Task: estimate the r²SCAN result for tetragonal PaNiSb$_2$ in P4/nmm.
Answer: magnetic moment per atom 0.00 Bohr magnetons per atom

Q: What does r²SCAN give for the (100) surface of LiLu2Ir in Fm-3m?
A: The surface energy γ is 1.24 J m⁻².

Q: What does PBE0 give for hexagonal Bi$_2$Si$_6$O$_{15}$ in P6$_3$/m?
A: The magnetic moment per atom is 0.00 Bohr magnetons per atom.

Q: What does r²SCAN give for tetragonal Pd$_4$Hg in I4/m?
A: The volume per atom is 15.9 A^3/atom.